Y4Sc3S8 (space group I4/mmm), neutral Sc vacancy, Sc-rich | r²SCAN | E_form: 1.0 eV
Bi1 O3 Zn1 (space group R3, rhombohedral) | r²SCAN | theoretical bandgap: 0.8 eV
ZnBe3Te4 (space group Pmn21) | HSE06 with spin-orbit coupling | ΔEg (smallest vertical gap minus band gap, HSE06 with SOC): 0.19 eV | decrease in the HSE06 bandgap on including SOC: 0.31 eV
Fe2 Pr3 Sb6 (space group P2/c, monoclinic) | r²SCAN | volumetric mass density: 7.16 g/cm3 | ΔE vs. competing phases: 45 meV/atom | total density of states (TDOS) at EF: 0.30 per eV per atom